formula; case; method; remark; E_rel of the parent crystal (reference: bulk monoclinic P21/c) [meV per cation]
unsupported 6-cation-layer HfO2 (001) slab cleaved from the tetragonal P42/nmc phase; indexed with a = 3.6 Å, b = 3.6 Å, c = 5.2 Å, coverage of 1 NH3 per 25 Å² on each surface; HSE06 on r2SCAN+rVV10 geometries; not checked against measurements; 154.7
slab model of the orthorhombic Pca21 ZrO2 (010) surface (free-standing, 2 cation layers); polar axis [001], F-substituted surfaces, 2 O per 27 Å² on each face exchanged for 2 F apiece; HSE06 on r2SCAN+rVV10 geometries; not checked against measurements; 62.7
a free-standing (101) film of 8 cation layers cut from polar orthorhombic (Pca21) Hf0.5Zr0.5O2; polar axis c, Hf and Zr in alternate planes, 1×2 cell, with 1 × (OH⁻ added on the positive face and H⁺ added on the negative face) per 74 Å² cell; LDA on r2SCAN+rVV10 geometries; not checked against measurements; 43.3